According to r2SCAN+rVV10, the reaction [C4H10O3P]* + Mo(cht)(CO)3 → [C4H10O3P]Mo(cht)(CO)2* + CO (Mo(cht)(CO)3 = tricarbonyl(cycloheptatriene)molybdenum) at a full inhibitor layer of butylphosphonic acid (bound by BuPO3H2 + OH* → PC4H10O3* + H2O; 5.4 per nm²), less one molecule per cell, on amorphous Al2O3 with 7.2 OH per nm² (1.11 nm² cell) (remark: not checked against measurements; one patch of a glass that a learned potential made; the reference layer relaxed to a lower form; the separated products may be too high; the slab has a lower form) has a reaction energy between isolated reactants and isolated products of 1.87 eV. At the LDA on r2SCAN+rVV10 geometries level, La_Hf–V_O pair at the 180° (010) DW in polar o-phase HfO₂ (Pca2_1) (with the tetragonal pattern reversed and the polar layers in register, which is locally Pbca, charge +1, defect at (0, 0, 0) and (0.25, -0.25, 0.25) of the non-polar parent's cell, 3-fold O site, one defect per 53 Å² of wall, wall moving with oxygen crossing the cation plane) (remark: not checked against measurements; the defect's form is only metastable; uncorrected for its images' field, which can attract the wall) shows a migration barrier for the domain-wall step through the defect, easier direction of 0.808 eV, a harder-direction activation barrier for a domain-wall step across the defect of 0.990 eV, a highest overall energy barrier for domain-wall motion past the defect in the easier direction of 1.006 eV and an overall activation energy for the domain wall to cross the defect, harder direction of 1.071 eV. At the HSE06 on r2SCAN geometries level, an O vacancy (charge +1; the missing O was bonded to 1 In and 2 Zn; nearest metals Zn at 1.8 Å, In at 1.8 Å, Zn at 1.9 Å, Ga at 3.5 Å and Ga at 3.7 Å) in amorphous In-Ga-Zn oxide (In:Ga:Zn = 1:2:1) (remark: not checked against measurements; a learned potential made the glass; this form is never the stable one in HSE06) shows a standard deviation σ of the entire In, Ga and H hyperfine pattern in ESR of 458.5 mT, a residual In, Ga and H hyperfine-induced ESR width without the dominant nucleus (SD of the full spectrum about its centre) of 16.3 mT and a PR_spin (fraction of cell, ≈170 atoms) of 0.032. According to PBEsol, anatase TiO₂ co-doped with 1 Sr substituting for Ti and 2 interstitial H per 8 formula units (lowest arrangement found, stress-free, space group P2) (remark: not checked against measurements) has a frequency of the lowest optical mode at Γ in the 26-atom cell without LO-TO splitting of 57 cm-1 and a frequency of the highest zone-center optical mode (26 atoms per cell, no LO/TO splitting) of 3311 cm-1. According to HSE06, a Sn-for-Al substitution in ScAl₇N₈ (Cm) (an ordered alloy, on the 2a site with 4 N neighbours at a mean 1.91 Å) (remark: a further charge may be stable; this method missed its lab check) has a most positive stable charge of 1 e. According to rev-vdW-DF2//r2SCAN+rVV10, SiCl₄ adsorbate on a clean GaN(10-10) substrate (coverage 1.01 per nm², reacted: split into SiCl3 (on Ga and N) and Cl (on Ga), 1 Si-Cl bond opened) (remark: not checked against measurements; other products may be lower) has a ΔE_ads, reactive, from the gas phase (exothermic < 0) of -2.65 eV. According to HSE06 ΔSCF on r2SCAN+rVV10 geometries, an F atom (bonded to 2 Zr of the surface) of reacted hexafluorobutadiene (split into C4F4 (on O and Zr) and 2 × F (on Zr)) on bare monoclinic-phase ZrO₂ (-111) substrate (coverage 0.75 per nm²) (remark: not checked against measurements; other products may be lower) has a F 1s XPS chemical shift with respect to the F atom of gas-phase C₄F₆ that is bound to C and lies 1.35 Å from its non-hydrogen neighbour of -4.81 eV. According to ωB97M-V//ωB97X-D3(BJ), the gas-phase dissociative ionization e⁻ + SiMe3(OCH2CF3) → SiMe3⁺ + OCH2CF3 + 2 e⁻ (remark: not checked against measurements) has a 0 K thermochemical limit for the reaction of 11.25 eV. At the PBEsol (partly with r2SCAN force constants) + T-matrix and Boltzmann transport level, the Zn interstitial in diamond cubic Si (Fd-3m) (neutral, 1e20 defects/cm³) (remark: the same calculation in r2SCAN missed its lab check; from a small supercell, whose images affect the defect strongly) shows a kL (T = 200 K) of 93.6 W/(m·K), a kL (T = 400 K) of 49.7 W/(m·K) and a kL (T = 600 K) of 34.7 W/(m·K). At the r2SCAN ΔSCF level, a Zn atom (with a share of the trapped electrons; neighbours O at 1.93, 2.02 and 2.13 Å; nearest metal Ga at 2.35 Å; 3.72 Å from the defect) at interstitial H (charge -1; as a hydroxyl; nearest metals Ga at 2.4 Å, Zn at 2.4 Å, Ga at 2.7 Å, Ga at 2.9 Å and Ga at 2.9 Å) in amorphous gallium-zinc oxide (2:1 Ga:Zn) (remark: not checked against measurements; a learned potential made the glass; metals trap two of the electrons, and in HSE06 such forms are almost never as stable as charge +1; includes a lasting rearrangement of the glass; without the cell's charged background, about 0.2 eV higher per unit of positive charge) shows a Zn 2p core-level shift (CLS) from the mean Zn binding energy in the pristine film of -0.15 eV. According to ωB97M-V/SMD//B3LYP-D4, the aqueous oxidation of the Si-Si bond of Si(SiH3)2(OH)-SiH3 (a cluster model of silicon) by Cl2 (3 further explicit waters, etchant at 1 mol/L, one-step oxidation) (remark: this method missed its lab check) has a free energy of the pre-reaction complex with respect to the isolated reactants at 25 °C of 17.9 kJ/mol, a Gibbs energy of the transition state relative to the separated reactants (2 Si-Cl bonds form, Si-Si breaks and Cl-Cl breaks, 25 °C) of 73.1 kJ/mol and a Gibbs free energy of the product complex relative to the separated reactants at 25 °C of -390.6 kJ/mol. According to LAK on r2SCAN geometries, an O atom (bonded to 2 In and 2 Zn; 3.36 Å from the defect) at an O vacancy holding one H (charge +1; as H on metal; the missing O was bonded to 3 In and 1 Zn; nearest metals Zn at 1.8 Å, In at 2.1 Å, In at 2.3 Å, In at 2.6 Å and In at 3.4 Å) in amorphous indium-zinc oxide (2:1 In:Zn) (remark: such values missed their lab check; a learned potential made the glass) has an electric quadrupole coupling constant C_Q of the O-17 nucleus of 2.11 MHz.